Computed values

MgZn2CdTe4 (Pm) by HSE06 hybrid DFT => average of the 4 shortest interatomic distances from the Mg site 2.787 Å
Cu2MgSiS3Te (Cm) by r2SCAN meta-GGA => average of the 4 shortest interatomic distances from the Mg site 2.556 Å
ordered Mg0.75Zn0.25Se0.25Te0.75 (Cm) by DFT (PBEsol) => average of the 4 shortest interatomic distances from the Mg site 2.726 Å
Mg6TeS4Se (Cm) by r2SCAN meta-GGA => average of the 4 shortest interatomic distances from the Mg site 2.533 Å
ordered Mg0.75Zn0.25Se0.75Te0.25 (Pm) by r2SCAN meta-GGA => average of the 4 shortest interatomic distances from the Mg site 2.618 Å
Mg6S5Te (Cm) by r2SCAN meta-GGA => average of the 4 shortest interatomic distances from the Mg site 2.513 Å
Mg3Zn3Te5Se (Cm) by r²SCAN+rVV10 => average of the 4 shortest interatomic distances from the Mg site 2.770 Å
Mg4S2SeTe (Cm) by DFT (PBEsol) => average of the 4 shortest interatomic distances from the Mg site 2.566 Å
ordered MgSe0.75Te0.25 (Cm) by r2SCAN meta-GGA => average of the 4 shortest interatomic distances from the Mg site 2.634 Å
MgZn3S2Se2 (Pm) by HSE06 hybrid DFT => average of the 4 shortest interatomic distances from the Mg site 2.486 Å
MgHg2S3 (Cc) by r2SCAN meta-GGA => average of the 4 shortest interatomic distances from the Mg site 2.451 Å
magnesium molybdate (P21/c) by HSE06 hybrid DFT => average of the 4 shortest interatomic distances from the Mg site 1.941 Å
Cu2MgSiSeTe3 (Cm) by r2SCAN meta-GGA => average of the 4 shortest interatomic distances from the Mg site 2.757 Å
Ag2MgGeSe2Te2 (C2) by r2SCAN meta-GGA => average of the 4 shortest interatomic distances from the Mg site 2.730 Å
Mg2Zn2Se3Te (Pm) by r2SCAN meta-GGA => average of the 4 shortest interatomic distances from the Mg site 2.595 Å
MgZn2SSe2 (Cm) by r2SCAN meta-GGA => average of the 4 shortest interatomic distances from the Mg site 2.526 Å